First-principles data

Calculations on the isolated neutral Na–Os diatomic system (lowest-energy spin-unrestricted solution found) with scalar-relativistic r²SCAN yield a net number of unpaired spins (2 Å apart) of 3, a net number of unpaired spins (2.2 Å apart) of 3 and a net number of unpaired spins (2.4 Å apart) of 3. Calculations on H/m-HfO2(001) (bare surface) (adsorbate loading of 0.95 per nm²) with r²SCAN+rVV10 (remark: the surface is metastable, as it has a lower form) yield a shortest bond from adsorbate H to surface O of 0.97 Å. With HSE06 on r²SCAN geometries, we obtain for a Zn atom (bonded to 4 O; 3.76 Å from the defect) at an O vacancy holding one H (charge +1; as H on metal; the missing O was bonded to 3 In and 1 Zn; nearest metals Zn at 1.8 Å, In at 2.1 Å, In at 2.4 Å, In at 2.5 Å and Ga at 3.6 Å) in amorphous InGaZnO4 (a-InGaZnO4) (remark: such values missed their lab check; a learned potential made the glass) a quadrupole coupling C_Q of ⁶⁷Zn of 18.6 MHz. With r²SCAN + Boltzmann transport with a constant mean free path, we obtain for D022 Pd3Nb (cell and coordinates from the r²SCAN meta-GGA) (remark: this method missed its lab check; the bands' parts of the mean Hall coefficient nearly cancel, so unequal scattering could change even its sign) an ordinary weak-field Hall coefficient at 295 K (negative if electron-like) (field along a) of 0.579 ×10⁻¹⁰ m³/C, an ordinary weak-field Hall coefficient at 295 K (negative if electron-like) (field along c) of 0.030 ×10⁻¹⁰ m³/C and an ordinary weak-field Hall coefficient at 295 K (negative if electron-like) (averaged over directions) of 0.396 ×10⁻¹⁰ m³/C.